We ran a collision-limit estimate on CCSD(T)//PBE0-D3(BJ) with Lindemann falloff on the gas-phase reaction PtF6 → PtF5 + F (remark: not checked against measurements; spin-orbit coupling is treated only roughly) and found that its lg(k_upper / s⁻¹) at 300 °C, 100 Pa of N2 is -0.2.
We ran a collision-limit estimate on ωB97M-V//PBE0-D3(BJ) with Lindemann falloff on the gas-phase reaction CH3C(CH3)NCHCH2 → CH3C(CH3)N + CH2CH (remark: not checked against measurements) and found that its lg(k_upper / s⁻¹) at 300 °C, 100 Pa of N2 is -13.7.